## bare zinc-blende ZnS(110), surface Zn atom (bonded to 3 S, and to Cl of the adsorbate; 0.3 Å below the adsorbate-free surface's top heavy atom) beside intact adsorbed HfCl4, coverage 0.82 per nm²
HSE06 ΔSCF on r2SCAN+rVV10 geometries results
remark: its lab check passed, but had no case like this; its calibration, in a metal, may not carry over
core-level Zn 2p3/2 binding energy (from the vacuum level of the adsorbate-free surface, calibrated to one measured line): 1027.25 eV

## hydroxylated wz-ZnO(0001) (5.6 μ-OH nm⁻²), surface Zn atom (bonded to 4 O, and to Cl of the adsorbate; 1.2 Å below the adsorbate-free surface's top heavy atom) beside reacted TaCl5 (split into Cl4Ta (on O and Zn) and Cl (on Zn)), adsorption density 0.92 nm⁻²
PBEsol ΔSCF on r2SCAN+rVV10 geometries results
remark: its lab check passed, but had no case like this; the slab has an unscreened polarization field; the slab's own field lowers the top's lines by roughly 0.2 eV against the substrate's; its calibration, in a metal, may not carry over; other products may be lower
core-level Zn 2p3/2 binding energy (from the vacuum level of the adsorbate-free surface, calibrated to one measured line): 1024.30 eV

## bare amorphous InGaZnO4, surface Zn atom (bonded to 3 O, and to N of the adsorbate; 1.0 Å below the adsorbate-free surface's top heavy atom) beside the adsorbed product of the step Hf(NMe2)3* → Hf(NMe2)2* + NMe2* (earlier: Hf(NMe2)4 dissociates at its bond to NMe2), coverage 0.86 per nm²
PBEsol ΔSCF on r2SCAN+rVV10 geometries results
remark: its lab check passed, but had no case like this; one small patch, and a learned potential made the glass; its calibration, in a metal, may not carry over; the product may have lower forms
core-level Zn 2p3/2 binding energy (from the vacuum level of the adsorbate-free surface, calibrated to one measured line): 1027.36 eV